Calculated properties

r²SCAN with HSE06 band edges gives VRh3 on AlN(10-10) (remark: this method failed its lab check) an electron barrier of 2.99 eV and a hole barrier of 2.62 eV.

r²SCAN+rVV10 with HSE06 band edges gives Ca3SnO (110) contacted by A15 W (110) (remark: this method failed a lab check: a barrier's change between two metals on one substrate) an electron barrier of 0.34 eV and a hole barrier of -0.10 eV.

r²SCAN with HSE06 band edges gives LaPt2 on AlN(000-1) (remark: this method failed its lab check) an electron barrier of 3.80 eV and a hole barrier of 1.81 eV.

r²SCAN+rVV10 with HSE06 band edges gives Ca3BiN (100) contacted by CuAl2 (101) (remark: this method failed a lab check: a barrier's change between two metals on one substrate) an electron barrier of 0.63 eV.

r²SCAN+rVV10 with HSE06 band edges predicts that InNbO4 (010) contacted by Ni3C (11-23) (remark: this method failed a lab check: a barrier's change between two metals on one substrate) has an electron barrier of 1.28 eV and a hole barrier of 3.59 eV.

r²SCAN with HSE06 band edges predicts that ScRh3 on a ZnO (000-1) substrate (remark: this method failed its lab check) has an electron barrier of -0.32 eV and a hole barrier of 2.82 eV.

r²SCAN+rVV10 with HSE06 band edges gives Sb2Se3 (100) contacted by Pt2Ge (10-11) (remark: this method failed a lab check: a barrier's change between two metals on one substrate) an electron barrier of 0.63 eV and a hole barrier of 0.71 eV.

r²SCAN with HSE06 band edges predicts that Ga on a GaSb (110) substrate (remark: this method failed a lab check: a barrier's change between two contacts on one III–V crystal; this method failed a lab check: a barrier's change between two nitrides or other such compounds on Si or Ge) has an electron barrier of 0.54 eV and a hole barrier of 0.00 eV. Measurements on Ga on GaSb find a Schottky barrier for electrons of 0.47 eV (single crystal, (110) face, in situ cleaved, n-type, UPS).

r²SCAN+rVV10 with HSE06 band edges predicts that Pd(111) on Al2O3(100) (β-gallia structure) has an electron barrier of 3.28 eV.

r²SCAN+rVV10 with HSE06 band edges gives a Pd (111)/Ta2O5 (110) stack an electron barrier of 2.37 eV.

r²SCAN with HSE06 band edges gives VPd3 on a ZnO (0001) substrate (remark: this method failed its lab check) an electron barrier of -0.79 eV and a hole barrier of 3.29 eV.

r²SCAN with HSE06 band edges gives TaIr on AlN(000-1) (remark: this method failed its lab check) an electron barrier of 2.81 eV and a hole barrier of 2.80 eV.

r²SCAN+rVV10 with HSE06 band edges gives Hf(0001) on Sb2O3(100) (valentinite structure) an electron barrier of 1.01 eV.

r²SCAN+rVV10 with HSE06 band edges gives Au (110)/1L-SnSe2 (remark: this method failed a lab check: a barrier's change between two contacts, against spectra) an electron barrier of 0.041 eV and a hole barrier of 1.394 eV.

r²SCAN+rVV10 with HSE06 band edges gives Sb2S3 (100) contacted by TiB2 (0001) (remark: this method failed a lab check: a barrier's change between two metals on one substrate) an electron barrier of 1.41 eV and a hole barrier of 0.37 eV.

r²SCAN+rVV10 with HSE06 band edges predicts that monolayer MoSSe (S side down) on TiC(100) (remark: this method failed a lab check: a barrier's change between two contacts, against spectra) has an electron barrier of 0.343 eV and a hole barrier of 1.604 eV.

r²SCAN with hybrid band edges gives the GaN–amorphous ZnxMg1−xO (x = 0.9) interface (remark: a learned potential made the glass; this method failed a lab check: barrier for electrons) an electron barrier of -0.449 eV.

r²SCAN with hybrid band edges predicts that the 1L-WS2–amorphous BTaO4 interface (remark: a learned potential made the glass; this method failed its lab check) has an electron barrier of 1.041 eV and a hole barrier of 3.39 eV.

r²SCAN+rVV10 with HSE06 band edges gives cubic ZrO2 (111) contacted by TaRu (101) (remark: this method failed a lab check: a barrier's change between two metals on one substrate) an electron barrier of 1.27 eV and a hole barrier of 3.73 eV.

r²SCAN+rVV10 with HSE06 band edges gives Fm-3m Pd(100) on I-42m Cu2ZnGeS4(001) (remark: this method failed a lab check: a barrier's change between two metals on one substrate) an electron barrier of 0.70 eV and a hole barrier of 0.96 eV.

r²SCAN with HSE06 band edges gives NbB on a 6H-SiC (000-1) substrate (remark: this method failed its lab check) an electron barrier of 1.34 eV and a hole barrier of 1.57 eV.

r²SCAN+rVV10 with HSE06 band edges predicts that P63/mmc Hf(0001) on R-3 ZnTiO3(0001) (remark: this method failed a lab check: a barrier's change between two metals on one substrate) has an electron barrier of 0.57 eV and a hole barrier of 4.19 eV.

r²SCAN with HSE06 band edges gives PtTe on a Si (110) substrate (remark: this method failed its lab check) an electron barrier of 0.69 eV and a hole barrier of 0.43 eV.

r²SCAN+rVV10 with HSE06 band edges predicts that LaSF (001) contacted by Au (100) (remark: this method failed a lab check: a barrier's change between two metals on one substrate) has an electron barrier of 0.01 eV and a hole barrier of 2.34 eV.

r²SCAN with HSE06 band edges gives Hf on a β-Ga2O3 (001) substrate (remark: this method failed its lab check) an electron barrier of -0.04 eV and a hole barrier of 4.23 eV.

HSE06 hybrid DFT predicts that Pt dopant on the interfacial Ni site of the NiSi(101)/Si(111) contact (1.95×10¹⁴ cm⁻²) (remark: an idealized interface; the same calculation in r2SCAN failed its lab check) has an electron barrier of 0.48 eV and a hole barrier of 0.68 eV.

r²SCAN+rVV10 with HSE06 band edges gives an Ir (001)/α-silicon nitride-structured Si3N4 (0001) stack an electron barrier of 4.22 eV.

r²SCAN+rVV10 with HSE06 band edges gives CuSbS2 (001) contacted by RuAl (111) (remark: this method failed a lab check: a barrier's change between two metals on one substrate) an electron barrier of 0.49 eV and a hole barrier of 1.15 eV.

r²SCAN with HSE06 band edges predicts that Hf2Ga on an O-terminated diamond (110) substrate (remark: this method failed its lab check) has an electron barrier of 2.97 eV and a hole barrier of 2.33 eV.

r²SCAN with HSE06 band edges gives Ti3Rh5 on a GaN (000-1) substrate (remark: this method failed its lab check) an electron barrier of 0.59 eV and a hole barrier of 2.56 eV.

r²SCAN with HSE06 band edges predicts that Ni3Sn4 on a 4H-SiC (000-1) substrate (remark: this method failed its lab check) has an electron barrier of 1.65 eV and a hole barrier of 1.49 eV.

r²SCAN with HSE06 band edges predicts that YIr on a Ge (111) substrate (remark: this method failed its lab check) has an electron barrier of 0.41 eV and a hole barrier of 0.24 eV.